Simulation summary

Calculations on interstitial He in hafnium carbodiimide (space group P4$_{2}$/mnm) with DFT-r2SCAN (remark: in a cell of 28 atoms) yield a He–host binding energy for a single guest atom of 0.01 eV and a volume change on inserting one He atom of -0.5 Å3.
With DFT-r2SCAN, we obtain for interstitial He in LaW$_{4}$Mo$_{2}$N$_{9}$ (space group Amm2) a He–host binding energy for a single guest atom of -0.36 eV, a volume change on inserting one He atom of 1.3 Å3 and a He-induced change in net cell magnetic moment (one atom added) of 0.00 μB.